compound & symmetry & method & result \\
\hline
triclinic ErCuW2O8 & P-1, No. 2 & HSE06 hybrid DFT & crystal density 7.84 g cm⁻³; decomposition energy (negative if stable) 47 meV atom⁻¹ \\
orthorhombic SrCu3Ga2 & Cmcm, No. 63 & r2SCAN meta-GGA & crystal density 6.59 g cm⁻³; decomposition energy (negative if stable) 43 meV atom⁻¹; cohesive energy 3.45 eV atom⁻¹; DOS at the Fermi level 0.42 per eV per atom \\
cubic ErCu4Ag & F-43m, No. 216 & r2SCAN meta-GGA & crystal density 10.07 g cm⁻³; decomposition energy (negative if stable) -47 meV atom⁻¹; DOS at the Fermi level 0.57 per eV per atom \\
orthorhombic SrIr2B2 & Fddd, No. 70 & r2SCAN meta-GGA & crystal density 10.72 g cm⁻³; decomposition energy (negative if stable) -97 meV atom⁻¹; cohesive energy 6.41 eV atom⁻¹; DOS at the Fermi level 0.17 per eV per atom \\